Computed values

tetragonal SrRh2B2N (I4/mmm) was studied in optPBE-vdW, where its compression modulus equals 169 GPa.